Calculated properties

With DFT (PBEsol), we obtain for Na2Pb2Se3 (space group C2/m) (remark: without LO-TO splitting) a highest optical phonon frequency at Γ of 197 cm^-1.

Calculations on CdSbO2F (space group P21/m) ((100) plane strained biaxially by +1%, remaining dimensions unchanged) with RS-DDH yield a calculated band gap of 3.90 eV.

Calculations on BaCd3Te4 (space group Cmmm) with r2SCAN meta-GGA yield a formation enthalpy of -0.75 eV per atom.

With evGW0@r2SCAN, we obtain for RbTlPdF3Br (space group Pm) (+1% biaxial strain in the (001) plane) a calculated minimum direct band gap of 4.694 eV.